| formula | space group | method | μn at 900 K from AMSET [cm²/Vs] | maximum n-type power factor at 900 K (AMSET) [μW/(cm K²)] | n-type Seebeck coefficient S (10¹⁹ cm⁻³, 900 K, AMSET) [uV/K] | zT_max (n-type, 900 K, assumed κ_lat) | AMSET electron mobility along the second-best axis at 900 K [cm²/Vs] | 1/τ_POP (electrons, pure crystal, 900 K) [per ps] |
|---|---|---|---|---|---|---|---|---|
| Ag₂ZnIn₂S₅ | Cm, #8 | AMSET without the carriers' screening of phonons (r2SCAN's bands fitted to HSE06's, with spin-orbit coupling) | 59 | 4.8 | -229 | 0.34 | 60 | 131.1 |